Calculated properties

Within DFT-r2SCAN, Li3GdSb2 (P-3m1) is found to have a magnetization M of 0.0 μB per atom.
the potassium sodium cadmium telluride KNaCdTe2 (P3m1, trigonal) was studied in HSEsol, where its magnetization M equals 0.0 μB per atom.
zirconium digermanide (Cmcm, orthorhombic) was studied in DFT-r2SCAN, where its magnetization M equals 0.0 μB per atom.
Within DFT-r2SCAN, the zirconium tantalum boride ZrTa2B7 (C2/m, monoclinic) is found to have a magnetization M of 0.0 μB per atom.
Within DFT-PBE, the protactinium uranium tungsten boride PaUW2B6 (P-6m2, hexagonal) is found to have a magnetization M of 0.0 μB per atom.
the lithium copper sulfide Li3CuS2 (Ibam, orthorhombic) was studied in r2SCAN+rVV10, where its magnetization M equals 0.0 μB per atom.
Within r2SCAN+rVV10, KTiAs (P4/nmm) (remark: the magnetic order is undecided) is found to have a magnetization M of 0.7 μB per atom.
Within r2SCAN+rVV10, Ba2Mn2BiSb3 (Imm2) is found to have a magnetization M of 0.0 μB per atom.
Within DFT-r2SCAN, LaNi3B (Imma) is found to have a magnetization M of 0.0 μB per atom.
Within r2SCAN+U, NiSbO4 (P2/c) (remark: the magnetic order is undecided) is found to have a magnetization M of 0.0 μB per atom.
Within DFT-r2SCAN, the lithium platinum arsenide LiPtAs (P4/nmm, tetragonal) is found to have a magnetization M of 0.0 μB per atom.
Within DFT-r2SCAN, the lithium uranium oxide Li3UO4 (I4/mmm, tetragonal) is found to have a magnetization M of 0.0 μB per atom.
Al2TeS2 (Cmc21, orthorhombic) was studied in HSEsol, where its magnetization M equals 0.0 μB per atom.
the lutetium nickel silicide Lu2Ni3Si (P63/mmc, hexagonal) was studied in DFT-r2SCAN, where its magnetization M equals 0.0 μB per atom.
the strontium calcium fluoride Sr3CaF8 (Pm-3m, cubic) was studied in DFT-PBE, where its magnetization M equals 0.0 μB per atom.
Within DFT-r2SCAN, the silver lead oxide Ag5Pb2O6 (P1, triclinic) is found to have a magnetization M of 0.0 μB per atom.
SrMnSi (P4/nmm) was studied in DFT-PBE, where its magnetization M equals 0.0 μB per atom.
Within DFT-PBE, ScIr3H (Pm-3m) is found to have a magnetization M of 0.0 μB per atom.
Within PBE+U, iron(II,III) oxide (Pmma, orthorhombic) is found to have a magnetization M of 0.0 μB per atom. Experiment gives Fe3O4 (inverse spinel, Fd-3m) a saturation moment per atom of 0.58 μB (saturation at absolute zero).
Within DFT-r2SCAN, the potassium nickel vanadium sulfide K2Ni2VS4 (P42/mcm, tetragonal) (remark: the magnetic order is undecided) is found to have a magnetization M of 0.1 μB per atom.
vanadium(III) oxyfluoride (P21/c, monoclinic) was studied in DFT-r2SCAN (remark: the magnetic order is undecided), where its magnetization M equals 0.7 μB per atom.
NbPt3 (Pmmn) was studied in DFT-r2SCAN, where its magnetization M equals 0.0 μB per atom.
the potassium sodium oxide K3NaO2 (Ibam, orthorhombic) was studied in DFT-PBE, where its magnetization M equals 0.0 μB per atom.
the cesium technetium iodide Cs2TcI6 (P-3m1, trigonal) was studied in r2SCAN+rVV10, where its magnetization M equals 0.0 μB per atom.